At the r2SCAN level, tetragonal TaPd6Ga in #123 (remark: metallic, and in good metals electrons carry most of the heat) shows a K/G of 2.31, a compressional wave velocity of 5.01 km s⁻¹, a S-wave velocity VS of 2.63 km s⁻¹, a vm of 2.94 km s⁻¹, a Debye temperature TD of 355 K and a κph,min of 0.94 W/m·K.